First-principles data

| formula | symmetry | case | method | remark | result |
|---|---|---|---|---|---|
| amorphous SiBCN with 8% H (modelled as Si28B24N54C8H10) | - | reaction Si-C + CH3OH → Si-OCH3 + H-C of one molecule with one Si-C bond, at one 1.77 Å bond picked for a low product, with the attacked Si bonded to 2 N and 1 C, and the leaving C to 1 B and 2 Si at angles of 110° and 117° to the bond, before the molecule comes | r2SCAN+rVV10 | the glass is a bond-switching model | attacked-Si Bader charge 2.78 e; leaving C Bader charge -2.62 e |
| amorphous 3:1:1 indium-gallium-zinc oxide | - | O atom (bonded to 1 In, 1 Ga and 1 Zn; 3.75 Å from the defect) at an O vacancy (charge +2; the missing O was bonded to 3 In and 1 Zn; nearest metals Zn at 2.1 Å, In at 2.3 Å, In at 2.4 Å, In at 2.6 Å and Ga at 3.8 Å) | HSE06 on r2SCAN geometries | such values missed their lab check; a learned potential made the glass; the sign means little, as η is near 1 | ¹⁷O quadrupole coupling C_Q (eQV_zz/h) -3.81 MHz |
| C | Fd-3m | As on C's site next to interstitial C, charge +2, C1 but nearly Cs symmetry, local vibrational mode: the 2nd highest of 3 found about its light atoms | r2SCAN meta-GGA | - | change in harmonic wavenumber when the defect's carbon-12 atom is replaced by carbon-13 -29.5 1/cm; change in harmonic wavenumber when one carbon-12 atom 1.35 Å from the defect's carbon is replaced by carbon-13 -18.2 1/cm |
| amorphous 1:4:1 indium-gallium-zinc oxide | - | O atom (bonded to 1 In, 1 Ga and 1 Zn at 1.80 to 2.09 Å), quenched structure 7, no defects | r2SCAN meta-GGA | such values missed their lab check; a learned potential made the glass | ¹⁷O quadrupole coupling C_Q (eQV_zz/h) -5.66 MHz; electric field gradient asymmetry parameter 0.69 |
| gaseous MoCp(CO)3 | - | name: tricarbonyl(cyclopentadienyl)molybdenum | binary-encounter-Bethe (BEB) theory on G0W0 levels//ωB97X-D3(BJ) | not checked against measurements | total electron-impact ionization cross section Q_ion(8 eV) 0.0964 Å²; total electron-impact ionization cross section Q_ion(10 eV) 1.08 Å²; total electron-impact ionization cross section Q_ion(12 eV) 2.49 Å²; total electron-impact ionization cross section Q_ion(15 eV) 4.68 Å²; total electron-impact ionization cross section Q_ion(20 eV) 10.0 Å²; total electron-impact ionization cross section Q_ion(30 eV) 18.1 Å² |
| initially bare monoclinic HfO2(-111), then modified (added HCl: 0.8 per nm²) | - | recoil ejection of HfCl from the surface, kick along the outward normal to the group HfCl as a whole with ligands that it shared with its neighbours, which has 6 Hf-O and 2 Cl-Hf bonds to the surface and whose Hf lies 1.82 Å below the highest atom, 1.31 nm² cell at 0 K, one trajectory after a recoil of 22.91 eV, the departing fragment being the kicked atoms with any ligands that hung on them, less any that have broken away | r2SCAN molecular dynamics | - | magnetic moment within the departing fragment's atomic spheres at 11.8 fs 0.00 μB; magnetic moment within the departing fragment's atomic spheres at 23.8 fs 0.00 μB; magnetic moment within the departing fragment's atomic spheres at 37.3 fs 0.00 μB; magnetic moment within the departing fragment's atomic spheres at 52.3 fs 0.00 μB; magnetic moment within the departing fragment's atomic spheres at 68.8 fs 0.00 μB; magnetic moment within the departing fragment's atomic spheres at 88.3 fs 0.00 μB |
| hydroxylated α-Al2O3(0001) slab carrying 15.3 bridging OH groups per square nanometer of surface | - | C atom (in a molecule with no bond to the surface; bonded to O and 3 C; one of 4 alike) of intact adsorbed Hf(OtBu)4, surface concentration Γ = 0.73 nm⁻² | PBEsol ΔSCF on r2SCAN+rVV10 geometries | not checked against measurements | core-level C 1s binding-energy shift (relative to C bonded to O and 3 C in gaseous Hf(OtBu)4) -0.68 eV |
| an intermediate of the gas-phase ligand exchange TaCl5 + Ga(CH3)3 → Ta(CH3)Cl4 + Ga(CH3)2Cl | - | singlet, with both the old and the new bonds | ωB97X-D3(BJ) | - | molar entropy at 298 K and 1 bar referenced to the isolated reactants -186.2 J/(mol K); Ta···H separation in the additional bonding contact between the reactants 2.26 Å; Mayer bond order (MBO) of the additional Ta–H bond linking the reactants 0.13; total Hirshfeld charge of the reactant 1 fragment -0.05 e |
| non-crystalline Ga2O3 | - | O atom (bonded to 3 Ga; 3.61 Å from the defect) at interstitial H (charge +1; as a hydroxyl; nearest metals Ga at 2.4 Å, Ga at 2.7 Å, Ga at 3.1 Å, Ga at 3.3 Å and Ga at 3.3 Å) | r2SCAN meta-GGA | not checked against measurements; a learned potential made the glass; without the cell's charged background, about 0.2 eV higher per unit of positive charge; with the core hole its sign may differ | initial-state O 1s core-level shift (CLS) from the mean O binding energy in the defect-free film 0.59 eV; ΔEB(O 1s, initial state) with respect to the same site in the defect-free cell 0.20 eV |
| cubic ordered Ga0.875Al0.125As | #216 | point defect Pd_Al, alloy with an ordered atomic arrangement | r2SCAN with HSE06 band edges | such peaks were too low in GaN | PL peak position for radiative electron capture by the 0 charge state 0.71 eV |
| ScF3(100) at its sixfold site | - | reaction Sc* + 3 F* + TMEDA(g) → Sc vacancy + ScF3(TMEDA)(g) (TMEDA = tetramethylethylenediamine) at a top Sc atom (originally bonded to 6 F), 1.62 nm² cell | RPBE//r2SCAN+rVV10 | not checked against measurements; includes a rearrangement of the surface; the vacancy's form may be peculiar to r2SCAN+rVV10 | energy of the overall reaction per atom removed 2.70 eV |
| bare (10-10)-oriented GaN surface | - | ordered monolayer of the carboxylic acid C12H24O3 (R-COOH → RCOO* + H*, R = 11-hydroxyundecyl, H* on a surface anion) | optB88-vdW on rev-vdW-DF2 geometries | this kind of calculation missed its lab check | grafting density σ with minimum energy per molecule (σ = 2.43, 3.04 or 4.06) 3.04 molecules/nm² |